{"formula": "O vacancy near an interface of the HfO2/SiO2/Si(001) stack", "case": "4.5 Å into the amorphous HfO2 from interface 2, the first interface of SiO2 with HfO2, total charge 0, reaction: the O vacancy + H2 → 2 H on its cations", "xc": "r2SCAN+rVV10", "remark": "one path at one site in one model; not checked against measurements", "energy of the initial state relative to the neutral site alone and H2 in the gas [eV]": 0.00, "energy of the transition state relative to the neutral site alone and H2 in the gas [eV]": 0.27, "energy of the final state relative to the neutral site alone and H2 in the gas [eV]": -1.65}
{"formula": "regular B-N bond near the interface of h-BN on monolayer WSe2", "case": "1.9 Å into the h-BN from interface 1, total charge 0, reaction: among the atoms of B-N + H2, a step that breaks H-H and forms B-H and N-H", "xc": "RPBE", "remark": "one path at one site in one model; may include a change elsewhere in the stack; not checked against measurements", "energy of the initial state relative to the neutral site alone and H2 in the gas [eV]": 1.64, "energy of the final state relative to the neutral site alone and H2 in the gas [eV]": 2.91}
{"formula": "intact Al–O bond near the amorphous Al2O3/amorphous In3GaZn2O8 interface", "case": "2.8 Å into the amorphous Al2O3 from interface 2, total charge 0, reaction: Al-O + H2 → Al-H + H-O", "xc": "r2SCAN+rVV10", "remark": "one path at one site in one model; not checked against measurements", "energy of the initial state relative to the neutral site alone and H2 in the gas [eV]": 1.28, "energy of the transition state relative to the neutral site alone and H2 in the gas [eV]": 1.89}
{"formula": "an O vacancy near the interface of Al2O3 on GaN(0001)", "case": "2.7 Å into the amorphous Al2O3 from interface 1, the Ga face, (0001), of GaN against Al2O3, total charge 0, reaction: the O vacancy + H2 → 2 H on its cations", "xc": "HISS", "remark": "one path at one site in one model; the reactants have a lower arrangement; not checked against measurements", "energy of the initial state relative to the neutral site alone and H2 in the gas [eV]": 0.57}
{"formula": "intact Hf–O bond near the amorphous HfO2/amorphous InGa3Zn2O8 interface", "case": "1.7 Å into the amorphous HfO2 from interface 1, total charge 0, reaction: Hf-O + H2 → Hf-H + H-O", "xc": "HSE06", "remark": "one path at one site in one model; not checked against measurements", "energy of the initial state relative to the neutral site alone and H2 in the gas [eV]": 0.43, "energy of the transition state relative to the neutral site alone and H2 in the gas [eV]": 1.73, "energy of the final state relative to the neutral site alone and H2 in the gas [eV]": 1.02}
{"formula": "O vacancy near the amorphous ZrO2/amorphous SiO2 interface", "case": "1.2 Å into the amorphous ZrO2 from interface 1, total charge 0, reaction: the O vacancy + H2 → 2 H on its cations", "xc": "RPBE", "remark": "one path at one site in one model; the bonds that change differ from those named; the H2 is bound to the site; may include a change elsewhere in the stack; not checked against measurements", "energy of the initial state relative to the neutral site alone and H2 in the gas [eV]": 0.71, "energy of the transition state relative to the neutral site alone and H2 in the gas [eV]": 0.86, "energy of the final state relative to the neutral site alone and H2 in the gas [eV]": -0.70}
{"formula": "V_O near the a-SiO2/a-InGaZnO4 interface, model 2", "case": "5.3 Å into the amorphous SiO2 from interface 2, total charge 0, reaction: Si-Si + H2 → Si-H + H-Si", "xc": "HSE06", "remark": "one path at one site in one model; may include a change elsewhere in the stack; not checked against measurements", "energy of the initial state relative to the neutral site alone and H2 in the gas [eV]": -0.02, "energy of the transition state relative to the neutral site alone and H2 in the gas [eV]": 1.59, "energy of the final state relative to the neutral site alone and H2 in the gas [eV]": -1.90}
{"formula": "intact Al–O bond near the amorphous Al2O3/amorphous SiO2 interface", "case": "0.6 Å into the amorphous Al2O3 from interface 1, total charge 0, reaction: Al-O + H2 → Al-H + H-O", "xc": "HISS", "remark": "one path at one site in one model; not checked against measurements", "energy of the initial state relative to the neutral site alone and H2 in the gas [eV]": 0.21, "energy of the transition state relative to the neutral site alone and H2 in the gas [eV]": 2.20, "energy of the final state relative to the neutral site alone and H2 in the gas [eV]": 1.44}
{"formula": "regular B-N bond near the interface of h-BN on monolayer MoS2", "case": "1.8 Å into the h-BN from interface 1, total charge 0, reaction: among the atoms of B-N + H2, a step that breaks H-H and forms B-H and N-H", "xc": "r2SCAN+rVV10", "remark": "one path at one site in one model; an end point may not be fully relaxed; may include a change elsewhere in the stack; not checked against measurements", "energy of the initial state relative to the neutral site alone and H2 in the gas [eV]": 0.86, "energy of the final state relative to the neutral site alone and H2 in the gas [eV]": 2.11}
{"formula": "O vacancy near the amorphous HfO2/amorphous In2O3 interface", "case": "0.6 Å into the amorphous In2O3 from interface 1, total charge 0, reaction: the O vacancy + H2 → 2 H on its cations", "xc": "HISS", "remark": "one path at one site in one model; not checked against measurements", "energy of the initial state relative to the neutral site alone and H2 in the gas [eV]": 0.62, "energy of the transition state relative to the neutral site alone and H2 in the gas [eV]": 1.84, "energy of the final state relative to the neutral site alone and H2 in the gas [eV]": 0.49}
{"formula": "regular Si-O bond near the interface of SiO2 on the polar faces of GaN", "case": "1.3 Å into the amorphous SiO2 from interface 1, the Ga face, (0001), of GaN against SiO2, total charge 0, reaction: among the atoms of Si-O + H2, a step that breaks Ga-O and H-H and forms Ga-H and O-H", "xc": "RPBE", "remark": "one path at one site in one model; not checked against measurements", "energy of the initial state relative to the neutral site alone and H2 in the gas [eV]": 0.29, "energy of the final state relative to the neutral site alone and H2 in the gas [eV]": 0.41}
{"formula": "intact Zn–O bond near the amorphous Al2O3/amorphous InGaZn4O7 interface", "case": "0.1 Å into the amorphous InGaZn4O7 from interface 2, total charge 0, reaction: Zn-O + H2 → Zn-H + H-O", "xc": "r2SCAN+rVV10", "remark": "one path at one site in one model; not checked against measurements", "energy of the initial state relative to the neutral site alone and H2 in the gas [eV]": 0.49, "energy of the transition state relative to the neutral site alone and H2 in the gas [eV]": 1.40, "energy of the final state relative to the neutral site alone and H2 in the gas [eV]": 0.44}
{"formula": "an O vacancy near the interface of amorphous Al2O3 on amorphous InGa3Zn2O8", "case": "6.7 Å into the amorphous InGa3Zn2O8 from interface 2, total charge 0, reaction: the O vacancy + H2 → 2 H on its cations", "xc": "r2SCAN+rVV10", "remark": "one path at one site in one model; not checked against measurements", "energy of the initial state relative to the neutral site alone and H2 in the gas [eV]": 0.39, "energy of the transition state relative to the neutral site alone and H2 in the gas [eV]": 1.53, "energy of the final state relative to the neutral site alone and H2 in the gas [eV]": 0.71}
{"formula": "O vacancy near the interface of SiO2 on a Si0.75Ge0.25(001) layer strained to the Si lattice", "case": "0.1 Å into the amorphous SiO2 from interface 1, total charge 0, reaction: Si-Si + H2 → Si-H + H-Si", "xc": "r²SCAN", "remark": "one path at one site in one model; not checked against measurements", "energy of the initial state relative to the neutral site alone and H2 in the gas [eV]": 0.25, "energy of the transition state relative to the neutral site alone and H2 in the gas [eV]": 2.41, "energy of the final state relative to the neutral site alone and H2 in the gas [eV]": -0.28}
{"formula": "O vacancy near the amorphous HfO2/amorphous SiO2 interface", "case": "0.8 Å into the amorphous SiO2 from interface 1, total charge 0, reaction: the O vacancy + H2 → 2 H on its cations", "xc": "HISS", "remark": "one path at one site in one model; the bonds that change differ from those named; may include a change elsewhere in the stack; not checked against measurements", "energy of the initial state relative to the neutral site alone and H2 in the gas [eV]": 0.08, "energy of the transition state relative to the neutral site alone and H2 in the gas [eV]": 2.94, "energy of the final state relative to the neutral site alone and H2 in the gas [eV]": 0.95}
{"formula": "a regular Si-N bond near the interface of nitrided SiO2 on Si(001)", "case": "1.5 Å into the amorphous SiO2 from interface 1, total charge 0, reaction: Si-N + H2 → Si-H + H-N", "xc": "RPBE", "remark": "one path at one site in one model; may include a change elsewhere in the stack; the reactants have a lower arrangement; not checked against measurements", "energy of the initial state relative to the neutral site alone and H2 in the gas [eV]": 0.74}
{"formula": "O vacancy near the amorphous Al2O3/amorphous InGaZnO4 interface", "case": "5.1 Å into the amorphous Al2O3 from interface 2, total charge 0, reaction: the O vacancy + H2 → 2 H on its cations", "xc": "r2SCAN+rVV10", "remark": "one path at one site in one model; not checked against measurements", "energy of the initial state relative to the neutral site alone and H2 in the gas [eV]": 0.68, "energy of the transition state relative to the neutral site alone and H2 in the gas [eV]": 1.26, "energy of the final state relative to the neutral site alone and H2 in the gas [eV]": -0.38}
{"formula": "O vacancy near the interface of SiO2 on the ±c polar faces of 4H-SiC", "case": "3.1 Å into the amorphous SiO2 from interface 1, the Si face, (0001), of 4H-SiC against SiO2, total charge 0, reaction: Si-Si + H2 → Si-H + H-Si", "xc": "r2SCAN+rVV10", "remark": "one path at one site in one model; not checked against measurements", "energy of the initial state relative to the neutral site alone and H2 in the gas [eV]": 0.54, "energy of the transition state relative to the neutral site alone and H2 in the gas [eV]": 2.17, "energy of the final state relative to the neutral site alone and H2 in the gas [eV]": -0.30}
{"formula": "an O vacancy near the interface of amorphous HfO2 on amorphous Al2O3", "case": "0.9 Å into the amorphous HfO2 from interface 1, total charge 0, reaction: among the atoms of the O vacancy + H2, a step that breaks Hf-H, Hf-H and Al-H and forms Hf-H, Hf-H and Al-H", "xc": "HSE06", "remark": "one path at one site in one model; not checked against measurements", "energy of the initial state relative to the neutral site alone and H2 in the gas [eV]": -0.74, "energy of the final state relative to the neutral site alone and H2 in the gas [eV]": -0.74}
{"formula": "regular Al-O bond near the interface of Al2O3 on cation-terminated In0.5Ga0.5As(001)", "case": "1.3 Å into the amorphous Al2O3 from interface 1, the upper cation-terminated (001) face of In0.5Ga0.5As against Al2O3, total charge 0, reaction: among the atoms of Al-O + H2, a step that breaks Ga-O, O-Al, O-Al and H-H and forms Ga-H, In-O and O-H", "xc": "HSE06", "remark": "one path at one site in one model; the start differs between HSE06 and r2SCAN; not checked against measurements", "energy of the initial state relative to the neutral site alone and H2 in the gas [eV]": 0.07}
{"formula": "oxygen vacancy near the Al2O3/Al0.25Ga0.75N(0001) interface", "case": "0.8 Å into the amorphous Al2O3 from interface 1, the Ga face, (0001), of Al0.25Ga0.75N against Al2O3, total charge 0, reaction: the O vacancy + H2 → 2 H on its cations", "xc": "r2SCAN+rVV10", "remark": "one path at one site in one model; an end point may not be fully relaxed; not checked against measurements", "energy of the initial state relative to the neutral site alone and H2 in the gas [eV]": 0.80}
{"formula": "an O vacancy near the interface of amorphous Al2O3 on bixbyite In2O3(001)", "case": "4.8 Å into the bixbyite In2O3 from interface 2, total charge 0, reaction: the O vacancy + H2 → 2 H on its cations", "xc": "r²SCAN", "remark": "one path at one site in one model; not checked against measurements", "energy of the initial state relative to the neutral site alone and H2 in the gas [eV]": 1.29, "energy of the transition state relative to the neutral site alone and H2 in the gas [eV]": 1.92, "energy of the final state relative to the neutral site alone and H2 in the gas [eV]": 0.51}
{"formula": "O vacancy near the amorphous HfO2/amorphous InGaZn4O7 interface", "case": "0.9 Å into the amorphous InGaZn4O7 from interface 2, total charge 0, reaction: the O vacancy + H2 → 2 H on its cations", "xc": "r2SCAN+rVV10", "remark": "one path at one site in one model; not checked against measurements", "energy of the initial state relative to the neutral site alone and H2 in the gas [eV]": 0.53, "energy of the final state relative to the neutral site alone and H2 in the gas [eV]": 0.19}
{"formula": "O vacancy near the amorphous HfO2/amorphous In3GaZn2O8 interface", "case": "2.9 Å into the amorphous In3GaZn2O8 from interface 1, total charge 0, reaction: the O vacancy + H2 → 2 H on its cations", "xc": "RPBE", "remark": "one path at one site in one model; the reactants have a lower arrangement; not checked against measurements", "energy of the initial state relative to the neutral site alone and H2 in the gas [eV]": 1.39}
{"formula": "an O vacancy near the interface of amorphous HfO2 on amorphous InGaZnO4", "case": "2.6 Å into the amorphous InGaZnO4 from interface 2, total charge 0, reaction: the O vacancy + H2 → 2 H on its cations", "xc": "RPBE", "remark": "one path at one site in one model; not checked against measurements", "energy of the initial state relative to the neutral site alone and H2 in the gas [eV]": 1.22, "energy of the transition state relative to the neutral site alone and H2 in the gas [eV]": 1.80, "energy of the final state relative to the neutral site alone and H2 in the gas [eV]": 1.07}
{"formula": "a regular Ga-O bond near the interface of amorphous SiO2 on β-Ga2O3(010)", "case": "1.5 Å into the β-Ga2O3 from interface 1, total charge 0, reaction: Ga-O + H2 → Ga-H + H-O", "xc": "HISS", "remark": "one path at one site in one model; not checked against measurements", "energy of the initial state relative to the neutral site alone and H2 in the gas [eV]": 0.90, "energy of the transition state relative to the neutral site alone and H2 in the gas [eV]": 2.24, "energy of the final state relative to the neutral site alone and H2 in the gas [eV]": 1.57}
{"formula": "regular Al-O bond near the interface of Al2O3 on Ge(001)", "case": "0.9 Å into the amorphous Al2O3 from interface 1, the upper (001) face of Ge against Al2O3, total charge 0, reaction: Al-O + H2 → Al-H + H-O", "xc": "r²SCAN", "remark": "one path at one site in one model; not checked against measurements", "energy of the initial state relative to the neutral site alone and H2 in the gas [eV]": 0.05, "energy of the transition state relative to the neutral site alone and H2 in the gas [eV]": 2.33}
{"formula": "O-vacancy defect near the Hf0.5Zr0.5O2(100) (orthorhombic)/Al2O3 (amorphous) interface", "case": "0.0 Å into the amorphous Al2O3 from interface 1, total charge 0, reaction: among the atoms of the O vacancy + H2, a step that breaks Al-H and Al-H and forms Zr-H and Hf-H", "xc": "HISS", "remark": "one path at one site in one model; not checked against measurements", "energy of the initial state relative to the neutral site alone and H2 in the gas [eV]": -1.40}
{"formula": "an O vacancy near the interface of amorphous ZrO2 on amorphous Al2O3", "case": "0.1 Å into the amorphous Al2O3 from interface 1, total charge 0, reaction: the O vacancy + H2 → 2 H on its cations", "xc": "r²SCAN", "remark": "one path at one site in one model; the start was held apart, and is no minimum; the H2 is bound to the site; not checked against measurements", "energy of the initial state relative to the neutral site alone and H2 in the gas [eV]": 0.71}
{"formula": "O vacancy near the amorphous Al2O3/β-Ga2O3(-201) interface", "case": "0.7 Å into the amorphous Al2O3 from interface 2, total charge 0, reaction: the O vacancy + H2 → 2 H on its cations", "xc": "HSE06", "remark": "one path at one site in one model; not checked against measurements", "energy of the initial state relative to the neutral site alone and H2 in the gas [eV]": 1.68, "energy of the transition state relative to the neutral site alone and H2 in the gas [eV]": 1.98, "energy of the final state relative to the neutral site alone and H2 in the gas [eV]": 0.10}
{"formula": "regular Si-O bond near the interface of Si4O5N2 on Si(001)", "case": "0.7 Å into the Si from interface 1, total charge 0, reaction: Si-O + H2 → Si-H + H-O", "xc": "RPBE", "remark": "one path at one site in one model; not checked against measurements", "energy of the initial state relative to the neutral site alone and H2 in the gas [eV]": 0.90, "energy of the transition state relative to the neutral site alone and H2 in the gas [eV]": 1.98, "energy of the final state relative to the neutral site alone and H2 in the gas [eV]": 0.91}